According to r2SCAN+rVV10, a freestanding ZrO2 membrane with (100) faces and 6 cation layers, derived from the polar oIII polymorph (Pca2_1) (polar axis along c, 1×2 supercell, clean surfaces, 1 Mg substituting for Zr in the second cation layer, 1 O vacancy, both per 51 Å² supercell) (remark: not checked against measurements) has a mean Mg ECoN of 4.8, an average nearest-neighbor bond length of Mg of 2.002 Å, an average atoms-in-molecules (AIM) charge on magnesium of 1.68 e, a d_min(Mg–V_O) of 2.20 Å and a mean Δ(bond vector) far from dopants of 0.06 Å.